DFT results

We ran HSE06 on an Al atom on the Si site of a Si dangling bond backed by three N, near the interface of Si3N4 on the polar faces of Al0.25Ga0.75N (interface 2, Al0.25Ga0.75N (000-1) (N face)/amorphous Si3N4, d = 1.0 Å into the Si3N4) (remark: one site in one model; shallow levels aren't counted) and found that its q (E_VBM ≤ EF ≤ E_CBM, Al0.25Ga0.75N) is 0.00 e.